HSE12s predicts that La3Ir7Pt2 (C2/m) has a mean density of states in a window of roughly ±0.4 eV centred on EF of 0.572 states/eV per atom.

SOGGA predicts that rhombohedral Rh4FeSi2 (#166) (remark: doubtful: it includes the strain energy of another functional's geometry) has a ΔHf of -0.64 eV/atom.

HSE06 gives sodium incorporated on the magnesium sublattice (Na_Mg) (next to 1 S and 3 Se) in monoclinic CdMgSSe (#8) (1/8 substitution) (remark: doubtful: it includes the strain energy of another functional's geometry) a substitution energy of 2.58 eV.

vdW-DF2 predicts that trigonal CuLaMgP2 (#156) has an electron band mass of 0.56 m₀.